A Si atom (bonded to N and 3 C; one of 2 alike) of intact adsorbed SiMe3(NHSiMe3) on p(2×2) asymmetric-dimer reconstruction of clean Si(100) (adsorption density 0.85 nm⁻²) was studied in r2SCAN ΔSCF on r2SCAN+rVV10 geometries (remark: its lab check passed, but had no case like this; at best metastable, as a reacted form is lower), where its core-level Si 2p3/2 binding energy (from the vacuum level of the adsorbate-free surface, calibrated to one measured line) equals 106.67 eV, its core-level Si 2p3/2 binding-energy shift (relative to the substrate's own line) equals 2.43 eV, its initial-state part of the Si 2p3/2 shift (relative to the substrate's own line) equals 0.88 eV and its final-state (screening) part of the Si 2p3/2 shift (relative to the substrate's own line) equals 1.55 eV.

A Si atom (in C3H9O3Si; bonded to 3 O, and to O of the surface) of the adsorbed product of the step O-H* + SiPh(OMe)3 → O-Si(OMe)3* + C6H6 on (101) surface of α-cristobalite SiO₂ with a single-silanol density of 4.9 nm⁻² (adsorption density 0.61 nm⁻²) was studied in PBEsol ΔSCF on r2SCAN+rVV10 geometries (remark: its lab check passed, but had no case like this; the product may have lower forms), where its core-level Si 2p3/2 binding energy (from the vacuum level of the adsorbate-free surface, calibrated to one measured line) equals 108.29 eV and its core-level Si 2p3/2 binding-energy shift (relative to the substrate's own line) equals -0.12 eV.

A Si atom (bonded to 2 H and I, and to Si of the surface) of intact adsorbed SiH2I2 on clean NiSi(010) (Pnma setting, b the shortest axis) (adsorption density 0.89 nm⁻²) was studied in PBEsol ΔSCF on r2SCAN+rVV10 geometries (remark: its lab check passed, but had no case like this; the thin slab distorts; the surface is metastable, as it has a lower form; partly dissociated, with a bond stretched by over 18%; at best metastable, as a reacted form is lower), where its core-level Si 2p3/2 binding energy (from the Fermi level, calibrated to one measured line) equals 100.42 eV and its core-level Si 2p3/2 binding-energy shift (relative to the substrate's own line) equals 0.66 eV.

Within RPBE ΔSCF on r2SCAN+rVV10 geometries, a surface Si atom (bonded to 3 Co and 3 Si, and to Al of the adsorbate; 0.1 Å below the adsorbate-free surface's top heavy atom) beside intact adsorbed AlMe3 on bare CoSi₂(111) slab whose topmost trilayer is Si–Co–Si (adsorption density 0.91 nm⁻²) (remark: its lab check passed, but had no case like this; at best metastable, as a reacted form is lower) is found to have a core-level Si 2p3/2 binding energy (from the Fermi level, calibrated to one measured line) of 98.75 eV and a core-level Si 2p3/2 binding-energy shift (relative to the substrate's own line) of -0.75 eV.

Within HSE06 ΔSCF on r2SCAN+rVV10 geometries, a surface Si atom (bonded to 3 N, and to F of the adsorbate; 0.2 Å below the adsorbate-free surface's top heavy atom) beside reacted HF (split into F (on Si) and H (on N)) on bare β-Si3N4(0001) (coverage 0.67 per nm²) (remark: its lab check passed, but had no case like this; the surface is metastable, as it has a lower form; other products may be lower) is found to have a core-level Si 2p3/2 binding energy (from the vacuum level of the adsorbate-free surface, calibrated to one measured line) of 107.84 eV and a core-level Si 2p3/2 binding-energy shift (relative to the substrate's own line) of 1.03 eV.